Simulation summary

Compound & Symmetry & System & Theory & Remark & Substitution energy [eV] \\
\hline
RbKBrI & P4/mmm & selenium replacing iodine (Se_{I}), 1 out of 8 & r²SCAN & - & 2.44 \\
La₂Pd₃TiGe₄ & C222 & cadmium replacing palladium (Cd_{Pd}) (5-fold site), 1 out of 9 & PET-OMat-S (machine-learned potential) & - & 1.56 \\
Bi₂Sb₄S₂Te₇ & P3m1 & selenium replacing tellurium (Se_{Te}) (site 5 of 7), 1 out of 21 & LDA & doubtful: the cells may differ in a second way, such as a distortion that only some of them made, so their differences needn't come from the stated change & -0.16 \\
monoclinic barium bismuthate & C2/m & titanium replacing bismuth (Ti_{Bi}) (site 2 of 2), 1 out of 6 & PET-OMAD-S (machine-learned potential) & - & -5.94 \\
Mg₂TiPd₉ & P4/mmm & tungsten replacing titanium (W_{Ti}), 1 out of 4 & rev-vdW-DF2 & doubtful: it includes the strain energy of another functional's geometry & 1.91 \\
monoclinic niobium ditelluride & C2/m & gold replacing niobium (Au_{Nb}) (site 2 of 2), 1 out of 9 & vdW-DF2 & doubtful: it includes the strain energy of another functional's geometry & 1.44 \\
L12 TiPd₃ & Pm3̄m & iron replacing titanium (Fe_{Ti}), 1 out of 8 & HSE & doubtful & 1.11 \\
Ga2Al4N3P3 & P3m1 & Sn substituting for Ga (4-fold site), 1 in 8 & LDA & doubtful: it includes the strain energy of another functional's geometry & 1.55 \\
Cu₂Ga₂S₃Te & C2 & mercury replacing gallium (Hg_{Ga}), 1 out of 8 & HSE & doubtful: it includes the strain energy of another functional's geometry & 2.04 \\
TaNbV₂O₆ & R3 & molybdenum replacing vanadium (Mo_{V}) (site 1 of 2), 1 out of 8 & optPBE-vdW & doubtful: it includes the strain energy of another functional's geometry & 1.63 \\
In₄Ga₂As₅Sb & P2 & aluminum replacing indium (Al_{In}), 1 out of 8 & r²SCAN & - & -0.37 \\
Cd₂HgSeTe₂ & Cmc2₁ & phosphorus replacing selenium (P_{Se}), 1 out of 6 & r²SCAN & - & 1.63 \\
η-Nb₃Cr₃C & - & vanadium replacing chromium (6-fold site), 1 out of 12 & GGA-PBEsol & - & -0.16 \\
Sn₂Ge₉Si & Cm & antimony replacing tin (Sb_{Sn}) (next to 4 Ge), 1 out of 4 & r²SCAN & - & 0.61 \\
SrAg2SiTe4 & I222 & Ga substituting for Si, 1 in 4 & r²SCAN & - & -0.77 \\
Ti₂Co₃Al₃ & P4mm & zinc replacing aluminum (Zn_{Al}) (12-fold site), 1 out of 12 & HSE & - & 0.44 \\
Ba₃Zr₂PbO₉ & P3̄m1 & tantalum replacing zirconium (Ta_{Zr}), 1 out of 6 & r2SCAN+rVV10 & - & 1.85 \\
MnNi₃S₄ & P4̄3m & nitrogen replacing sulfur (N_{S}), 1 out of 16 & HSE & - & 1.95 \\
Al4N3P & Cmc21 & C substituting for N (site 1 of 2), 1 in 18 & BEEF-vdW & doubtful: it includes the strain energy of another functional's geometry & 3.38 \\
Sn₂Si₅ & P1 & aluminum replacing silicon (Al_{Si}) (site 10 of 10), 1 out of 20 & GGA-PBEsol & - & 0.31 \\
WPt & Amm2 & palladium replacing platinum (Pd_{Pt}) (next to 4 Pt and 8 W), 1 out of 18 & MACE-MPA-0 (machine-learned potential) & - & 0.41 \\
enargite-type Cu₃SbS₄ & - & tin replacing copper (Sn_{Cu}) (site 2 of 2), 1 out of 12 & GGA-PBEsol & - & 0.41 \\
SrRhAl4Si2 & P4/mmm & Hg substituting for Al, 1 in 16 & optB88-vdW & doubtful: it includes the strain energy of another functional's geometry & 1.21 \\
stannite Ag₂CdSnSe₄ & - & tellurium replacing selenium (Te_{Se}), 1 out of 20 & r²SCAN & - & 0.36 \\